crystal & method & remark & ΔE$_{ads}$ at the bottom of the step, from the free atom (negative for exothermic adsorption) [eV] \\
\hline
one Zn adatom at the A step of Au(111), the step with a square microfacet & DFT (PBEsol) & the same calculation in r2SCAN+rVV10 missed its lab check on metal adatoms & -2.082 \\